DFT results

Q: What does rev-vdW-DF2 give for the reaction O2* → 2 O* on Al/Sc-terminated Al3Sc(111) (remark: this method missed its lab check; it probably has a faster way to split)?
A: The activation barrier from the adsorbed reactant is 0.00 eV and the energy of the transition state relative to the gas-phase reactant is -3.69 eV.

Q: What does rev-vdW-DF2 give for an in-plane V_S–V_S divacancy in free-standing monolayer 1T-SnS₂ (remark: the same atoms are lower as another defect; such values missed their lab check)?
A: The transition level above valence band (0/-1) is 1.77 eV, the transition level below conduction band (0/-1) is -0.29 eV and the transition level relative to the vacuum level (0/-1) is -5.18 eV.

Task: estimate the CCSD(T)//PBE0-D3(BJ) result for the gas-phase reaction Si(NiPr2)(OMe)3 → Si(OMe)3 + NiPr2 (remark: not checked against measurements).
Answer: bond dissociation enthalpy at 298 K 425.9 kJ/mol

Task: estimate the rev-vdW-DF2 result for Ni-terminated δ-Ni₂Si(100) with F substituted for one Si atom 3.1 Å below the surface (axes b < a < c) (remark: this method missed its lab check on pure metals; the clean slab may be magnetic).
Answer: substitution energy (F taken from gaseous HF minus ½ H2, Si returned to solid Si) 4.11 eV

Q: What does HSE06 on r2SCAN geometries give for the Si vacancy at the Frank partial of interstitial type in Si (Fd-3m) (Burgers vector 1/3⟨111⟩, line along ⟨110⟩, fault plane (111), core structure: 5/7 ring, with every atom fourfold, one defect per 15.4 Å of line) (remark: not checked against measurements)?
A: The transition level above the bulk valence band (-1/-2, in the bulk) is 0.94 eV.

Q: What does a collision-limit estimate on ωB97M-V//PBE0-D3(BJ) give for the gas-phase reaction SnMe3Ph → SnMe3 + Ph (remark: not checked against measurements)?
A: The log10 of an upper bound on the high-pressure rate constant in s⁻¹ (200 °C) is -18.1, the log10 of an upper bound on the high-pressure rate constant in s⁻¹ (300 °C) is -11.7 and the log10 of an upper bound on the high-pressure rate constant in s⁻¹ (400 °C) is -7.1.

Q: What does transition-state theory on r2SCAN+rVV10 give for the reaction [C4H9S]* + AlEt3 → Et* + [C4H9S]AlEt2 (AlEt3 = triethylaluminium) at a full inhibitor layer of butanethiol (bound by BuSH → C4H9S* + ½ H2; 5.9 per nm²), less one molecule per cell, on bare Mo(110) (1.54 nm² cell, gas at 10 Pa) (remark: not checked against measurements; a higher saddle may lie on the way; from a constrained structure, not a true saddle; the top may be a constrained point on the way into the layer; with estimated vibrations)?
A: The log10 of the prefactor of the reaction from the adsorbed state in s⁻¹ (250 °C) is 10.7 and the log10 of the rate constant of the reaction from the adsorbed state in s⁻¹ (250 °C) is -7.7.

Task: estimate the harmonic transition-state theory on rev-vdW-DF2 result for the dissociation step *CH₃C(C)C(C)CH → *CH₃CC + *CHCC on the (101̄1) facet of Ru (remark: this method missed its lab check on barriers).
Answer: log10 of the forward rate constant in s⁻¹ (200 °C) 5.1, log10 of the forward rate constant in s⁻¹ (300 °C) 6.6, log10 of the forward rate constant in s⁻¹ (400 °C) 7.6 and log10 of the backward rate constant in s⁻¹ (300 °C, per site at unit coverages) 2.1

Task: estimate the optB88-vdW//PBE0-D3(BJ) result for the gas-phase reaction Pt(acac)2 → Pt(acac) + acac (acac: acetylacetonate) (remark: not checked against measurements).
Answer: reaction enthalpy at 298 K 460.0 kJ/mol

Task: estimate the LAK on r2SCAN geometries result for an O atom (bonded to 2 In, 1 Ga and 1 Zn; 3.32 Å from the defect) at interstitial H (charge -1; as a hydroxyl; nearest metals Zn at 2.6 Å, In at 2.7 Å, Ga at 2.7 Å, Zn at 2.8 Å and Ga at 2.9 Å) in low-density a-InGaZnO₄ (ρ = 4.75 g/cm³) (remark: such values missed their lab check; a learned potential made the glass; metals trap two of the electrons, and in HSE06 such forms are almost never as stable as charge +1; includes a lasting rearrangement of the glass).
Answer: quadrupole coupling C_Q of ¹⁷O -2.19 MHz

Task: estimate the DFT (LDA) result for perovskite SrHfO3 with 1 N for O and 1 F for O in 8 formula units (lowest arrangement found, stress-free, space group P1, pseudocubic axes a ≤ b ≤ c, single domain at 0 K and fixed strain) (remark: not checked against measurements).
Answer: permittivity between fields of ±1 MV/cm (along c) 27.0, polarization induced by 1 MV/cm (along c) 2.30 μC/cm² and energy density stored at 1 MV/cm (along c) 1.15 J/cm³

Q: What does DFT (r2SCAN) give for an O atom (neighbours In at 2.05 Å (which has 5 O), In at 2.09 Å (6 O), Zn at 2.10 Å (4 O), In at 2.56 Å (5 O); 2.44 Å from the defect) at interstitial H (charge -1; as H on metal; nearest metals Zn at 1.7 Å, In at 2.0 Å, In at 2.6 Å, Zn at 3.0 Å and Ga at 3.1 Å) in amorphous 1:2:1 indium-gallium-zinc oxide (remark: not checked against measurements; a learned potential made the glass; usually not the lowest form at this charge; without the cell's charged background, about 0.2 eV higher per unit of positive charge; with the core hole its sign may differ)?
A: The initial-state O 1s binding-energy shift (relative to its element's mean in the defect-free film) is -0.53 eV and the initial-state O 1s binding-energy shift (relative to the same atom without the defect) is -0.81 eV.

Q: What does r2SCAN+rVV10//rev-vdW-DF2 give for AlH₂(CH₂CHCH₂)* dissociation into AlH₂* and CH₂CHCH₂* on the Al/Co-terminated CoAl(110) surface (remark: this method puts whole depositions too far uphill; the slab's lower magnetic state isn't used)?
A: The reaction energy (each species adsorbed separately) is -0.23 eV.

Task: estimate the transition-state theory on r2SCAN+rVV10 result for the reaction O-[C3H9Si]* + MoO2Cl2 → O-MoOCl2(O[C3H9Si])* at a full inhibitor layer of (dimethylamino)trimethylsilane (bound by SiMe3(NMe2) + H* → SiC3H9* + C2H7N; 2.5 per nm²) on α-cristobalite SiO₂(101) with 4.9 Q³ silanols per nm² (1.63 nm² cell, gas at 10 Pa) (remark: not checked against measurements; with estimated vibrations).
Answer: log10 of the prefactor of the reaction from the adsorbed state in s⁻¹ (400 °C) 10.6 and log10 of the rate constant of the reaction from the adsorbed state in s⁻¹ (400 °C) -2.8

Q: What does RPBE//rev-vdW-DF2 give for the reaction 13/3 AlH3(N(CH3)3)(g) + TiBr4(g) → Al3Ti(s) + 4/3 AlBr3(g) + 13/3 N(CH3)3(g) + 13/2 H2(g) (remark: this method missed its lab check, putting depositions too far uphill)?
A: The electronic reaction energy is -1.58 eV, the reaction free energy with each gas at 1 bar (200 °C) is -5.69 eV, the reaction free energy with each gas at 1 bar (300 °C) is -6.49 eV and the reaction free energy with each gas at 1 bar (400 °C) is -7.29 eV.

Task: estimate the transition-state theory on PBE0-D3(BJ) result for the gas-phase reaction Rh(Me-amd)(cod) + NH3 → Rh(NH2)(cod) + HMe-amd (Me-amd: N,N'-dimethylacetamidinato, cod: 1,5-cyclooctadiene) (remark: not checked against measurements; the saddle lies below the separated products; the reactants first form a complex; the barrier from the reactants' complex may be much higher).
Answer: log10 of the rate per molecule in s⁻¹ under 100 Pa of the co-reactant (200 °C) -5.6, log10 of the rate per molecule in s⁻¹ under 100 Pa of the co-reactant (300 °C) -3.0 and log10 of the rate per molecule in s⁻¹ under 100 Pa of the co-reactant (400 °C) -1.1

Q: What does harmonic transition-state theory on rev-vdW-DF2 give for *CH₃CH → *CH₂CH + *H on NiSi₂(111) (Si-terminated) (remark: this method missed its lab check on barriers)?
A: The log10 of the forward rate constant in s⁻¹ (200 °C) is 7.9, the log10 of the forward rate constant in s⁻¹ (300 °C) is 8.8, the log10 of the forward rate constant in s⁻¹ (400 °C) is 9.5 and the log10 of the backward rate constant in s⁻¹ (300 °C, per site at unit coverages) is 6.9.

Q: What does DFT (r2SCAN) give for wurtzite Al₀.₇₅Sc₀.₂₅N co-doped with Ca (2.08% of cation sites) and Zr (2.08% of cation sites) (stress-free, one quasi-random Al34Sc12ZrCaN48 cell, single domain) (remark: not checked against measurements)?
A: The piezoelectric constant e33 is 2.15 C/m², the piezoelectric constant e31 is -0.67 C/m², the piezoelectric constant e15 is -0.28 C/m² and the piezoelectric constant e31,f of a clamped film is -1.78 C/m².

Q: What does r2SCAN+rVV10 give for adsorbed N₂H₄ on β-Si₃N₄(0001) terminated with 6.0 F plus 6.0 NH per nm² (coverage 0.67 per nm², intact) (remark: not checked against measurements)?
A: The adsorption energy (negative if bound) is -0.57 eV.

Q: What does a collision-limit estimate on PBE0-D3(BJ) give for the gas-phase reaction HfF3 → HfF2 + F (remark: not checked against measurements)?
A: The log10 of an upper bound on the high-pressure rate constant in s⁻¹ (200 °C) is -54.9, the log10 of an upper bound on the high-pressure rate constant in s⁻¹ (300 °C) is -42.4 and the log10 of an upper bound on the high-pressure rate constant in s⁻¹ (400 °C) is -33.7.

Task: estimate the optB88-vdW//rev-vdW-DF2 result for the H-transfer step from adsorbed CCHCH₂CCCH₂CHC to the Rh(211) surface, CCHCH₂CCCH₂CHC* → CCHCH₂CCCHCHC* + H* (remark: not checked against measurements).
Answer: reaction energy (each species adsorbed separately) -0.47 eV

Task: estimate the r2SCAN+rVV10 result for one Kr atom on free-standing monolayer h-BN with a triangular nine-atom hole (six B and three N) whose 9 rim atoms each carry one H (remark: r2SCAN+rVV10 missed its lab check on the few such cases measured).
Answer: energy relative to the free gas (at the transition state for passing through) 0.154 eV, adsorption energy (in its physisorption well, negative if bound) -0.157 eV and barrier to pass through the sheet from its physisorption well 0.31 eV

Q: What does ωB97X-D3(BJ) give for gaseous InCl3(NMe3)⁻ (doublet, anion of: trichloro(trimethylamine)indium)?
A: The zero-point energy is 3.443 eV.

Task: estimate the HSE06 (partly with r2SCAN force constants) + T-matrix and Boltzmann transport result for a Ta interstitial defect in 2H-AlN (charge +5, no free-carrier scattering, 1e20 defects/cm³) (remark: the same calculation in r2SCAN missed its lab check on dopants that give free carriers; the defect's scattering is probably a little low).
Answer: lattice thermal conductivity at 300 K (perpendicular to c) 72.3 W/(m K) and lattice thermal conductivity at 300 K (along c) 68.4 W/(m K)